Calculated properties

With rev-vdW-DF2//r2SCAN+rVV10, we obtain for the etch step H(g) → H (on the site's neighbour Si), with the surface's Si-Si parted (the first reaction of H• near the Si-Si back bond of (*Ge)(*GeF)(*Si)SiF) on (100) surface of Si₀.₅Ge₀.₅ in the 2×1 reconstruction with one F at each end of every dimer (near the site: one Si that starts bonded to Si at 2.35, Si at 2.36, Si at 2.37 and Ge at 2.40 Å, 1.22 nm² cell) (remark: not checked against measurements; one random arrangement of the alloy) a ΔE_rxn from isolated reactants to product of -1.13 eV.